Simulation summary

At the HSE06 on r²SCAN geometries level, an In atom (neighbours O at 2.05, 2.07, 2.10, 2.17 and 2.35 Å; nearest metal Zn at 2.91 Å; 4.66 Å from the defect) at interstitial H (charge 0; as H on metal; nearest metals Zn at 1.7 Å, Ga at 2.0 Å, Zn at 3.3 Å, Zn at 3.7 Å and In at 3.7 Å) in low-density a-InGaZnO4 (ρ = 4.75 g/cm³) (remark: a learned potential made the glass; the structure isn't a minimum in HSE06; this method's Ga and In couplings were 30 to 70% too small in two measured radicals; the isotropic part lacks core polarization; this form is never the stable one in HSE06) shows an isotropic hyperfine parameter a for In-115 of -64.6 MHz, a principal value of A(¹¹⁵In) with the smallest magnitude of -60.6 MHz, a principal ¹¹⁵In hyperfine coupling constant of intermediate magnitude of -65.2 MHz and a principal value of A(¹¹⁵In) with the largest magnitude of -67.9 MHz.